diamond cubic Si [Fd-3m], C on Si's site next to interstitial Cr, charge 0, spin 2, about Cs symmetry, nucleus: Si with 4 Si at 2.36 Å, 3.3 Å from the atom with the most spin
functional: PBEsol on HSE06 geometries
remark: the isotropic part lacks core polarization
²⁹Si Fermi contact term: -7.64 MHz
anisotropic part b of the silicon-29 hyperfine interaction (where A∥ = a + 2b): 0.33 MHz

4H-SiC, Si–vacancy defect pair (SiC–VC), 4H polytype, charge +1, spin 1/2, on the quasi-cubic site of C and the quasi-cubic site of C, about C1 symmetry, nucleus: Si with 3 C at 1.85 to 1.89 Å, 3.2 Å from the atom with the most spin
functional: PBEsol on HSE06 geometries
remark: the isotropic part lacks core polarization
²⁹Si Fermi contact term: -77.3 MHz
anisotropic part b of the silicon-29 hyperfine interaction (where A∥ = a + 2b): -15.4 MHz

β-Si3N4 [P63/m], Cr on Si's site, charge 0, spin 1, about Cs symmetry, nucleus: Si with 4 N at 1.73 to 1.74 Å, 3.12 Å from the atom with the most spin, mean of 2 alike
functional: DD-PBE0 on HSE06 geometries
remark: the isotropic part lacks core polarization
²⁹Si Fermi contact term: -8.73 MHz
anisotropic part b of the silicon-29 hyperfine interaction (where A∥ = a + 2b): -1.01 MHz

quartz (SiO2) [No. 154], C–C defect pair (CO–CSi), charge -1, spin 1/2, about C1 symmetry, nucleus: Si with 3 O at 1.63 to 1.66 Å and 1 C at 1.85 Å, 1.85 Å from the atom with the most spin
functional: PBEsol on HSE06 geometries
remark: this charge is never the stable one; the isotropic part lacks core polarization
²⁹Si Fermi contact term: 40.5 MHz
anisotropic part b of the silicon-29 hyperfine interaction (where A∥ = a + 2b): -3.36 MHz